Calculated properties

Sc2FePt [P4/mmm] by DFT-PBEsol → computed E_gap 0.00 eV
FeCoNi3Pt3 [C2/m] by HISS → computed E_gap 0.00 eV
Y2RhGa3, (10-10)-cut slab, about 14 Å thick (on the ordered crystal's own axes), with Al for the outermost Ga by DFT-HSE06 → computed E_gap 0.00 eV
HgTl4S2 [P-1], (100) surface, 3.9 Å film by HISS+SOC → computed E_gap 1.85 eV